Simulation summary

At the r2SCAN meta-GGA level, hexagonal KSrP in P6̄2m shows a net magnetic moment μ of 0.00 Bohr magnetons per atom.
At the r2SCAN meta-GGA level, MoTcRh2 in I-4m2 shows a net magnetic moment μ of 0.00 Bohr magnetons per atom.
At the r2SCAN meta-GGA level, cubic Tl₃NbS₄ in I4̄3m shows a net magnetic moment μ of 0.00 Bohr magnetons per atom.
According to r2SCAN meta-GGA, hexagonal Rh₂BiSb in P6̄m2 has a net magnetic moment μ of 0.00 Bohr magnetons per atom.
At the r2SCAN meta-GGA level, orthorhombic Sr₃Ga₂TiO₈ in Pca2₁ shows a net magnetic moment μ of 0.00 Bohr magnetons per atom.
At the vdW-DF3-opt2 level, tetragonal CdBe₃Te₄ in I4̄2m shows a net magnetic moment μ of 0.00 Bohr magnetons per atom.
According to r2SCAN meta-GGA, half-Heusler MnNiSb in F4̄3m has a net magnetic moment μ of 1.35 Bohr magnetons per atom. In the lab, it shows a saturation moment per atom of 1.3 μB (C1b).
According to HSE06 hybrid DFT, monoclinic LiNb₃O₈ in P2₁/c has a net magnetic moment μ of 0.00 Bohr magnetons per atom.
At the r2SCAN+rVV10 level, orthorhombic CsRb₂K₂F₅ in Immm shows a net magnetic moment μ of 0.00 Bohr magnetons per atom.
According to r2SCAN meta-GGA, orthorhombic Li₆NiZn₂Si₃ in Imm2 has a net magnetic moment μ of 0.00 Bohr magnetons per atom.
According to r2SCAN meta-GGA, cubic RbBO₂ in Fd3̄m has a net magnetic moment μ of 0.00 Bohr magnetons per atom.
According to DFT (PBE), tetragonal Ga₄Al₆Sn in I4/mmm has a net magnetic moment μ of 0.00 Bohr magnetons per atom.